Simulation summary

SnMgO2 (space group #6), In-on-Mg substitution (In_Mg) (site 2 of 3), 1 in 6
functional: r²SCAN+D3(BJ)
lattice parameter a: 5.952 Å
cell length b: 4.026 Å
c lattice constant: 8.574 Å
⟨dNN⟩ (dopant site, 4-fold coordination): 2.325 Å
change in cell volume per atom: 0.799 %

vacancy-ordered double perovskite cesium hexabromoplatinate(IV) (space group #225), (110) slab, 3.8 Å film
functional: PBEsol
IP: 6.3 eV

elemental silver (Ag) (space group #166), (11-20) slab, 7.1 Å film
functional: LDA
DOS within ~0.2 eV of EF: 0.273 states/eV per atom

fluorite-type CoSi2 (space group Fm-3m), neutral Si interstitial, 24-atom cell
functional: PBE
DOS within ~0.4 eV of EF: 0.213 states/eV per atom

ThCr2Si2-type Rh2BaAs2, neutral N in an interstitial position (N_i), 25-atom cell, from the pure elements
functional: optB88-vdW
remark: doubtful: it includes the strain energy of another functional's geometry
formation enthalpy: 1.8 eV

W4S3O5, neutral O vacancy (V_O) (site 4 of 4) in a sheet, 36-atom cell
functional: PBEsol
out-of-plane distance between the outermost atoms: 3.397 Å
average nearest-neighbor outward relaxation at the defect site: -0.003 Å
largest atomic shift in the host crystal: 0.061 Å

silver(I) selenide (Ag2Se) (space group #63), (100) slab, 6.9 Å film
functional: PBEsol
theoretical E_gap: 1.1 eV
lab value: bulk Ag2Se (β): band gap 0.07 eV

(0001) InMo3Se3 surface (space group #176), 6.7 Å film
functional: PBEsol
surface energy per unit area: 1.0 J m⁻²

MoNbN2 (space group #156), Se-on-N substitution (Se_N) (site 2 of 4), 6.25% Se
functional: PBEsol
DOS within ~0.4 eV of EF: 0.352 states/eV per atom

Tl2O, N substituting for O in a sheet, 25% N
functional: rSCAN
theoretical E_LUMO − E_HOMO: 0.028 eV

CuLaO2, (11-20)-oriented slab, about 8 Å thick, with Al for the outermost La
functional: PBE
electron affinity (EA): 3.2 eV

AlCrNbC (space group #187)
functional: PET-OMat-S (machine-learned potential)
lowest zone-centre optic mode frequency (negative when imaginary): 84.96 cm⁻¹

(010) CoFeB2 surface (space group #26), 11.8 Å film
functional: LDA
remark: doubtful: it includes the strain energy of another functional's geometry
surface energy per unit area: 3.9 J m⁻²

In2PBr (space group #31), two-dimensional crystal, 2 layers
functional: HSE06@PBE
remark: doubtful: the k-points may have missed a band edge, or a crossing of bands
theoretical E_gap: 0.7 eV

BiSnSbTe4 (space group #160), two-dimensional crystal, 2 layers
functional: rev-vdW-DF2
energy of cleavage: 0.3 J m⁻²

magnesium metavanadate (MgV2O6) (space group #12), (110) slab, 6.4 Å film
functional: LDA
surface energy per unit area: 0.7 J m⁻²

ordered AgAl0.5Ga0.5Se2 (space group #82)
functional: LDA
volume per atom: 24 A^3/atom

Sb4Se3Te3 (space group Pm), sheet, 2 layers
functional: PBE+D3(BJ)
average distance from each atom to its closest neighbor: 2.877 Å
out-of-plane distance between the outermost atoms: 17.09 Å
average interlayer spacing: 9.754 Å

AlSc3YN5 (space group #8), Mn-on-Sc substitution (Mn_Sc) (site 3 of 3), 1 in 9
functional: PBE0
theoretical E_LUMO − E_HOMO: 1.966 eV
net spin magnetic moment per cell: 4 Bohr magnetons
maximum local spin moment: 3.507 Bohr magnetons

(010) ordered Sc0.5Al0.5N surface (space group #59), 10.9 Å film
functional: HSE06
theoretical lowest direct bandgap: 2.294 eV

TiGeSi (space group #15)
functional: LDA
volume per atom: 14 A^3/atom

(110) antifluorite dimagnesium stannide surface (space group #225), 4.8 Å film
functional: SevenNet-0 (machine-learned potential)
surface energy per unit area: 0.6 J m⁻²

(11-20) ordered In0.5Ga0.5As0.5Sb0.5 surface (space group #160), 4.3 Å film
functional: PBEsol
surface energy per unit area: 0.4 J m⁻²

B2 YAg, neutral Y antisite on the Ag site (Y_Ag), 32-atom cell
functional: r²SCAN
DOS within ~0.4 eV of EF: 0.814 states/eV per atom

cubic antiperovskite lithium oxide chloride, neutral Cl vacancy (V_Cl), 40-atom cell, from the pure elements
functional: MACE-MPA-0 (machine-learned potential)
formation enthalpy: 3.7 eV

ordered W0.5Mo0.5S0.5Se1.5 (space group #8)
functional: PBE+D3(BJ)
formation energy: -0.7 eV atom⁻¹

Si3GeSn2 (space group Cm), (010) surface, 6.2 Å film, hydrogen-capped
functional: PBE
theoretical lowest direct bandgap: 1.217 eV

ordered FeGe0.5Si0.5 (space group #187), Sn-on-Si substitution (Sn_Si) (site 1 of 3), 1 in 9
functional: r²SCAN
DOS within ~0.4 eV of EF: 0.585 states/eV per atom
spin polarisation of the electronic states near the Fermi level: -8.15 %
net spin magnetic moment per cell: 32.81 Bohr magnetons
maximum local spin moment: 1.976 Bohr magnetons

Rb2SbCl6 (space group #225), neutral O in an interstitial position (O_i), 36-atom cell, from the pure elements
functional: PBEsol
formation enthalpy: 0.2 eV

ordered Al0.6Ga0.4P0.8Sb0.2 (space group #8)
functional: PBE
density: 3.445 g cm⁻³
average distance from each atom to its closest neighbor: 2.411 Å
lattice parameter a: 20.76 Å
cell length b: 3.992 Å
c lattice constant: 5.630 Å
conventional-cell β: 105.7 deg

(11-20) AgCuBr2 surface (space group #160), 6.1 Å film
functional: PBE+D3(BJ)
theoretical lowest direct bandgap: 1.434 eV

ZrHfSnBaO6 (space group #42)
functional: PBEsol
density: 7.180 g cm⁻³
average distance from each atom to its closest neighbor: 2.152 Å
lattice parameter a: 8.296 Å
cell length b: 16.58 Å
c lattice constant: 8.362 Å
average distance between Zr and its 6 nearest neighbours: 2.102 Å